First-principles data

ordered Rb0.5Na0.5LiTe [P4mm, no. 99]; PBEsol; Hill-averaged shear modulus GH: 8.86 GPa; polycrystalline Young's modulus (Hill): 22.48 GPa; elastic stiffness c11: 42.08 GPa; elastic stiffness c12: 4.33 GPa; elastic stiffness c13: 11.44 GPa
AsBa2In2P3Sr [Cm, no. 8]; PBEsol; Hill-averaged shear modulus GH: 23.56 GPa; polycrystalline Young's modulus (Hill): 59.91 GPa; highest Γ-point phonon frequency of the simulation cell: 290.4 cm-1; mixing energy relative to Ba2SrIn2As4 and Ba2SrIn2P4 in the C2/m structure: 4.580 meV per atom; Poisson's ratio (Hill): 0.271; polycrystalline longitudinal sound velocity: 3.845 km s⁻¹
BGa3P4 [Amm2, no. 38]; PET-MAD-S 1.6 (machine-learned potential); Hill-averaged shear modulus GH: 64.45 GPa; polycrystalline Young's modulus (Hill): 157.2 GPa; Poisson's ratio (Hill): 0.219; Vickers hardness predicted by an empirical model: 9.731 GPa; polycrystalline longitudinal sound velocity: 6.704 km s⁻¹; transverse acoustic velocity vT in polycrystalline form: 4.020 km s⁻¹
InSnZn4Zr6 [I4/mmm, no. 139]; PET-OMAD-S (machine-learned potential); Hill-averaged shear modulus GH: 45.36 GPa; polycrystalline Young's modulus (Hill): 118.9 GPa; highest Γ-point phonon frequency of the simulation cell: 229.5 cm-1; mixing energy relative to Zr3Zn2In and Zr3Zn2Sn in the P4/mmm structure: -7.191 meV per atom; Poisson's ratio (Hill): 0.310; polycrystalline longitudinal sound velocity: 4.654 km s⁻¹